DFT results

Formula & Case & Method & Minimum Zn–Si separation [Å] & Minimum Zn–Ti separation [Å] & Bader charge of the Zn solute [e] & Expansion normal to the boundary relative to the clean boundary [Å] \\
\hline
Zn substituted for Si at the (131) twin boundary in TiSi$_{2}$ (C54 structure) & 2.74 solute atoms nm⁻², cell setting with a shortest and c longest & r²SCAN & 2.46 & 2.47 & -0.33 & -0.06 \\